tetragonal ZnBeGe₂As₄ in I4̄2m, Be on the Zn site, in the growth that favours it most / r²SCAN with HSE06 band edges / formation energy with Fermi level in mid gap -0.04 eV
monoclinic iridium silicide Ir₄Si₅ in P2₁/m, neutral Si-site vacancy, site 2e at 0.49 0.25 0.92, Si-rich / r2SCAN / unrelaxed formation energy 3.15 eV / change of net moment 0.0 μB
orthorhombic bismuth copper sulfide BiCu₃S₃ in P2₁2₁2₁, native S interstitial / r²SCAN with HSE06 band edges (remark: further charges may be stable) / unpaired electrons (charge 0) 0.00 / unpaired electrons (charge -1) 1 / unpaired electrons (charge -2) 0.00
triclinic strontium hafnium tin oxide Sr₄Hf₃SnO₁₂ in P1̄, Hf-site vacancy, site 1b at 0 0 0.5 / r²SCAN with HSE06 band edges / zero phonon line (electron capture at charge -3) 3.98 eV / relaxation energy (electron capture at charge -3) 1.15 eV / mean phonon energy (electron capture at charge -3) 50 meV / lower bound on the Huang Rhys factor (electron capture at charge -3) 23.2 / classical barrier to nonradiative capture (electron capture at charge -3) 1.73 eV / emission peak if radiative (electron capture at charge -3) 2.82 eV